Calculated properties

Formula, Symmetry, System, Functional, Remark, Result
(101)-oriented alpha-cristobalite SiO2 with a silanol number of 4.9 OH/nm2 (all single silanols), -, "reaction O-AlMe(OiPr)* + N2O → O-Al(OMe)(OiPr)* + N2 (oxidant's insertion; following O-H* + AlMe2(OiPr) → O-AlMe(OiPr)* + CH4; the grafted Al is bonded to one O and one OH of the surface), lateral cell size 1.63 nm²", HSE06-D3(BJ)//r²SCAN+rVV10, -, "lowest unoccupied level of the slab (after the step, with any gaseous product gone, relative to vacuum) -1.33 eV"
unsupported (110) nanosheet comprising 2 cationic layers of t-HfO2 (P42/nmc), -, "indices referred to a 3.6 × 3.6 × 5.2 Å cell, in-plane lattice parameters optimized, as-cut areas used, clean surfaces", r²SCAN+rVV10, "not checked against measurements; the film left that phase as it relaxed, and what it became depends on the search", lower principal in-plane strain from the bulk's lattice (positive if tensile) -9.97 %; higher principal in-plane strain from the bulk's lattice (positive if tensile) 8.44 %; energy gained by relaxing the in-plane lattice 500.6 meV per cation
bare (10-10)-oriented AlN surface, -, "ordered monolayer of the carboxylic acid C9H18O2 (R-COOH → RCOO* + H*, R = octyl, H* on a surface anion), coverage 3.24 molecules nm⁻², 1 per surface cell", optB88-vdW on rev-vdW-DF2 geometries, this kind of calculation missed its lab check; such changes were mostly too negative, "change in work function on coating (the step in the vacuum level, with no band bending) -1.55 eV"
monoclinic ZrO2, P21/c, "Si–O defect pair (Si_Zr–O_i), charge -1, spin 1/2, about C1 symmetry, nucleus: Zr with 7 O at 2.08 to 2.21 Å, 3.28 Å from the atom with the most spin", PBEsol on HSE06 geometries, this charge is never the stable one; the isotropic part lacks core polarization, axial ⁹¹Zr hyperfine coupling b (A∥ = a + 2b) -0.92 MHz
diamond cubic Si, Fd-3m, "C on Si's site next to interstitial Fe, net spin 3 μB at charge +1 and 2 μB at charge 0, in a metastable form at charge 0", DD-r²SCAN, the pair isn't bound at some charges, transition level above valence band (+1/0) 0.85 eV; transition level below conduction band (+1/0) 0.30 eV
"hydroxylated bixbyite Y2O3(111), with 3.1 bridging OH per nm², after adsorbing 4.1 HCl per nm²", -, "reaction HCl(g) → HCl(surface, split or whole), 1.94 nm² cell", rev-vdW-DF2//r²SCAN+rVV10, "not checked against measurements; a rebuilt layer, which a real surface needn't reach", mean reaction energy (from zero up to this coverage) -1.93 eV; mean reaction energy (from 3.1 per nm² up to this coverage) -1.22 eV